PBEsol ΔSCF on r2SCAN+rVV10 geometries run on (101)-oriented α-cristobalite SiO₂ with surface concentrations of 2.4 × 10¹⁴ OSi(CH3)3/cm² and 2.4 × 10¹⁴ OH/cm², F atom (bonded to Ta) of intact adsorbed TaF5, adsorbed at a surface density of 0.61 × 10¹⁴ per cm² (remark: not checked against measurements; one of several forms of this termination) finished: F 1s core-level shift vs. the mean of the 5 F atoms bonded to Ta in gas-phase TaF₅ = -1.65 eV
r2SCAN run on Ni2Si (space group Pnma), S migration by the interstitial mechanism, at the highest saddle for diffusion in three dimensions, S next to 5 Ni and 2 Si, host Ni displaced off the lattice sites finished: net Bader charge of sulfur = -0.91 e, V_Bader(S) = 13.1 Å³